DFT results

Compound; Space group; Functional; Result
Sr(OH)Br·4H2O; P-1; r2SCAN+rVV10; "average Sr Bader charge 1.69 e; average O Bader charge -1.28 e; average H Bader charge 0.61 e; average Br Bader charge -0.76 e"
hexagonal Y3CoGa3Sn2; #189; r2SCAN meta-GGA; "Bader volume averaged over Y sites 16.6 Å^3; Bader volume averaged over Co sites 17.3 Å^3; Bader volume averaged over Ga sites 20.3 Å^3; Bader volume averaged over Sn sites 32.8 Å^3"
tetragonal La2Rh4AuSn3; #115; r2SCAN meta-GGA; E_f -0.73 eV per atom
orthorhombic LaScSe3; #62; r2SCAN+rVV10; "effective hole mass parallel to b 0.37 m₀; m_h* (∥ a) 0.38 m₀; effective hole mass along the crystallographic c axis 1.6 m₀"